{"formula": "DyRhZn2", "sg": "Fm-3m", "case": "(111) surface", "xc": "PBEsol", "remark": "perhaps lowered by a distortion", "surface energy σ [J m⁻²]": 1.08}
{"formula": "TaAu2CuTe4", "sg": "P-42c", "xc": "r2SCAN", "lattice contribution to the thermal conductivity at room temperature, maximized over direction (Boltzmann equation, r2SCAN functional) [W/m·K]": 1.96}